DFT results

Crystal & Space group & Theory & Remark & Result \\
\hline
Bi$_3$Mg$_4$K & R$\bar{3}$m & PET-MAD-S 1.6 (machine-learned potential) & - & second-order elastic constant C$_{44}$ 18.76 GPa; Poisson's ratio (Voigt–Reuss–Hill average) 0.227; longitudinal sound velocity v$_l$ (polycrystalline) 3.278 km/s; polycrystalline shear wave velocity 1.948 km/s; Debye temperature from elastic constants 201.9 K \\
ZnPtBa$_2$N & P4/mmm & SevenNet-l3i5 (machine-learned potential) & - & second-order elastic constant C$_{44}$ 19.59 GPa; Poisson's ratio (Voigt–Reuss–Hill average) 0.260; longitudinal sound velocity v$_l$ (polycrystalline) 3.619 km/s; polycrystalline shear wave velocity 2.060 km/s; Debye temperature from elastic constants 231.3 K \\
SrCo3O4 & P4/mmm & DFT-r2SCAN & doubtful & second-order elastic constant C$_{44}$ 20.21 GPa; highest phonon frequency at q = 0 for the cell used in the calculation 584.9 cm^-1; Poisson's ratio (Voigt–Reuss–Hill average) 0.302; longitudinal sound velocity v$_l$ (polycrystalline) 5.372 km/s; polycrystalline shear wave velocity 2.862 km/s; Debye temperature from elastic constants 399.9 K \\
ZnCuNiTa & F$\bar{4}$3m & DFT-PBEsol & - & second-order elastic constant C$_{44}$ 105.2 GPa; free-carrier plasma energy averaged over all directions 3.271 eV; ρ × λ (directional average) 18.18 10⁻¹⁶ Ω m²; Poisson's ratio (Voigt–Reuss–Hill average) 0.369 \\